PET-OMat-S (machine-learned potential) predicts that ScTiAl4 (space group F-43m) has a V/N of 17.2 A^3/atom.
TASK predicts that ScLiBr$_4$ (space group P2/m) (remark: doubtful) has a reciprocal of the direction-averaged inverse hole effective mass of 1.544 mₑ.
SevenNet-l3i5 (machine-learned potential) predicts that SnInAu$_8$Pd$_2$ (space group P$\bar{1}$) has a V/N of 18.3 A^3/atom.
DFT-PBEsol gives Co$_2$YMg$_2$ (space group I4/mmm) a formation energy per atom of 0.08 eV/atom.
mBEEF gives LuNbO4 (space group P4/nbm) a V/N of 11.7 A^3/atom.
GW (G₀W₀@PBEsol) gives Cs2KCo3Se6 (space group C2/m) (+1.2% biaxial strain in the (100) plane) a computed band gap of 0.92 eV.
SCAN+rVV10 predicts that IrO2 (space group P42/mnm) has a D(E) averaged from about 0.2 eV below to about 0.2 eV above E$_F$ of 0.470 states/eV per atom.
DFT-PBEsol gives LiICl$_2$ (space group P6$_3$/mmc) a computed E$_g$^dir of 0.723 eV.